Simulation summary

the product complex of the gas-phase abstraction MoH2Cp2 + Cl → MoHCp2 + HCl, doublet; ωB97X-D3(BJ); r_Mo–H (bond cleaved in the reaction) 2.59 Å; Mayer bond order of the Mo–H bond broken in the reaction 0.07; separation of the chlorine and hydrogen atoms between which the reaction forms a bond 1.32 Å; Mayer bond order (MBO) of the Cl–H bond created during the reaction 0.88
the gas-phase ligand exchange MoH2Cp2 + BCl3 → MoHCp2Cl + BHCl2; ωB97X-D3(BJ); Mo–H interatomic distance for the bond that reacts in the first reactant 1.67 Å; Mo–H Mayer bond order in the first reactant (reacting bond) 0.84; Hirshfeld partial charge on the Mo atom of the first reactant 0.35 e; length of the reacting B–Cl bond in the second reactant 1.74 Å; Mayer bond index for the B-Cl bond that reacts in the second reactant 1.33; B Hirshfeld charge (reactant 2) 0.16 e
exchange reaction MoCl5(g) + BH3(g) → MoHCl4(g) + BH2Cl(g); ωB97X-D3(BJ); length of the newly formed Mo–H bond in the first product 1.64 Å; first-product Mayer bond order for the newly created Mo–H bond 0.92; partial atomic charge (Hirshfeld) on Mo in product 1 0.61 e
exchange reaction MoO2F2(g) + BH3(g) → MoH(O)2F(g) + BH2F(g); ωB97X-D3(BJ); length of the newly formed Mo–H bond in the first product 1.70 Å; first-product Mayer bond order for the newly created Mo–H bond 0.93; partial atomic charge (Hirshfeld) on Mo in product 1 0.97 e; distance between the newly bonded B and F atoms in the second product 1.32 Å; B-F Mayer BO (bond formed, product 2) 1.21; Hirshfeld charge on B in the second product 0.26 e
the reactant complex of the gas-phase abstraction MoH2Cp2 + Cl → MoHCp2 + HCl, doublet; ωB97X-D3(BJ); r_Mo–H (bond cleaved in the reaction) 1.66 Å; Mayer bond order of the Mo–H bond broken in the reaction 0.83; separation of the chlorine and hydrogen atoms between which the reaction forms a bond 2.61 Å; Mayer bond order (MBO) of the Cl–H bond created during the reaction 0.00
the gas-phase abstraction MoH2Cp2 + H → MoHCp2 + H2; ωB97X-D3(BJ); Mo–H interatomic distance for the bond that reacts in the first reactant 1.67 Å; Mo–H Mayer bond order in the first reactant (reacting bond) 0.84; Hirshfeld partial charge on the Mo atom of the first reactant 0.35 e
the reactant complex of the gas-phase ligand exchange MoH2Cp2 + BCl3 → MoHCp2Cl + BHCl2, singlet; ωB97X-D3(BJ); r_Mo–H (bond cleaved in the reaction) 1.79 Å; Mayer bond order of the Mo–H bond broken in the reaction 0.45; r_B–Cl (bond cleaved in the reaction) 1.83 Å; Mayer bond order of the B–Cl bond broken in the reaction 1.12; separation of the molybdenum and chlorine atoms between which the reaction forms a bond 3.71 Å; Mayer bond order (MBO) of the Mo–Cl bond created during the reaction 0.03
gas-phase ligand exchange Mo(N(CH3)2)4 + BH3 → MoH(N(CH3)2)3 + BH2N(CH3)2; ωB97X-D3(BJ); length of the newly formed Mo–H bond in the first product 1.69 Å; first-product Mayer bond order for the newly created Mo–H bond 0.92; partial atomic charge (Hirshfeld) on Mo in product 1 0.62 e; distance between the newly bonded B and N atoms in the second product 1.39 Å; B-N Mayer BO (bond formed, product 2) 1.45; Hirshfeld charge on B in the second product 0.10 e
the gas-phase reaction MoH2Cp2 + Si(O)(OSiH3)2 → MoH(OSiH(OSiH3)2)Cp2, second reactant: a molecular model of a silanone, which is an Si=O; surface modeled: silica; ωB97X-D3(BJ); Mo–H interatomic distance for the bond that reacts in the first reactant 1.67 Å; Mo–H Mayer bond order in the first reactant (reacting bond) 0.84; Hirshfeld partial charge on the Mo atom of the first reactant 0.35 e
the gas-phase insertion MoH2Cp2 + SiF2 → MoH(SiHF2)Cp2; ωB97X-D3(BJ); distance in the product between the formerly bonded Mo and H atoms 3.38 Å; MBO of the broken Mo–H bond in the product 0.02; product Mo-Si bond length (bond formed by the reaction) 2.44 Å; Mayer bond order (MBO) of the newly formed Mo–Si bond in the product 0.92; product Si-H bond length (bond formed by the reaction) 1.49 Å; Mayer bond order (MBO) of the newly formed Si–H bond in the product 0.91
product complex of the gas-phase reaction MoH2Cp2 + Si(NH2)4 → MoH(NH2)Cp2 + SiH(NH2)3, singlet; second reactant: a molecular model of an amino group; surface modeled: silicon nitride; ωB97X-D3(BJ); r_Mo–H (bond cleaved in the reaction) 4.11 Å; Mayer bond order of the Mo–H bond broken in the reaction 0.00; r_Si–N (bond cleaved in the reaction) 3.81 Å; Mayer bond order of the Si–N bond broken in the reaction 0.00; separation of the molybdenum and nitrogen atoms between which the reaction forms a bond 2.11 Å; Mayer bond order (MBO) of the Mo–N bond created during the reaction 0.90
exchange reaction MoF6(g) + AlH3(g) → MoHF5(g) + AlH2F(g); ωB97X-D3(BJ); length of the newly formed Mo–H bond in the first product 1.65 Å; first-product Mayer bond order for the newly created Mo–H bond 0.92; partial atomic charge (Hirshfeld) on Mo in product 1 1.06 e; distance between the newly bonded Al and F atoms in the second product 1.66 Å; Al-F Mayer BO (bond formed, product 2) 1.08; Hirshfeld charge on Al in the second product 0.61 e
gaseous MoH2F4, name: tetrafluorodihydridomolybdenum; ωB97X-D3(BJ); Mo–H distance (center to ligand) 1.638 Å; Mo–F distance (center to ligand) 1.843 Å; smallest angle between two Mo–F bonds at the same Mo atom 84 °; θ_max(F–Mo–F) 154 °; smallest angle subtended at molybdenum by its fluorine and hydrogen neighbours 82 °; maximum F-Mo-H angle 122 °
product complex of the gas-phase protolysis MoH2Cp2 + N2H4 → MoH(NH2NH)Cp2 + H2, 2S+1 = 1; ωB97X-D3(BJ); r_Mo–H (bond cleaved in the reaction) 4.40 Å; Mayer bond order of the Mo–H bond broken in the reaction 0.00; r_H–N (bond cleaved in the reaction) 2.30 Å; Mayer bond order of the H–N bond broken in the reaction 0.03; separation of the molybdenum and nitrogen atoms between which the reaction forms a bond 2.18 Å; Mayer bond order (MBO) of the Mo–N bond created during the reaction 0.75
gas-phase reaction MoH2Cp2 + Si(OH)(NH2)3 → MoH(OSi(NH2)3)Cp2 + H2, second reactant: a molecular model of a silanol on nitride; surface modeled: silicon nitride; ωB97X-D3(BJ); Mo–H interatomic distance for the bond that reacts in the first reactant 1.67 Å; Mo–H Mayer bond order in the first reactant (reacting bond) 0.84; Hirshfeld partial charge on the Mo atom of the first reactant 0.35 e; length of the reacting H–O bond in the second reactant 0.96 Å; Mayer bond index for the H-O bond that reacts in the second reactant 0.94
gas-phase insertion MoH2Cp2 + SiCl2 → MoH(SiHCl2)Cp2; ωB97X-D3(BJ); Mo–H interatomic distance for the bond that reacts in the first reactant 1.67 Å; Mo–H Mayer bond order in the first reactant (reacting bond) 0.84; Hirshfeld partial charge on the Mo atom of the first reactant 0.35 e
gaseous MoH(CO)2⁻, triplet, anion of: dicarbonylhydridomolybdenum; ωB97X-D3(BJ) (remark: a ground state's spin is unsure); Mo–H distance 1.915 Å; Mo–C distance (center to ligand) 1.913 Å; C–Mo–C angle 70 °; angle C-Mo-H 145 °